Within r2SCAN+rVV10, a surface Si atom (bonded to 3 N, and to N of the adsorbate; 0.2 Å below the adsorbate-free surface's top heavy atom) beside reacted SiH2(NEt2)2 (split into C8H21N2Si (on N and Si) and H (on Si)) on clean β-Si₃N₄(0001) surface (coverage 0.67 × 10¹⁴ cm⁻²) (remark: the surface is metastable, as it has a lower form; other products may be lower) is found to have a min. Si-N bond distance of 1.62 Å, a longest Si-N bond distance of 1.79 Å and a Si–N bond length to the adsorbate of 1.95 Å.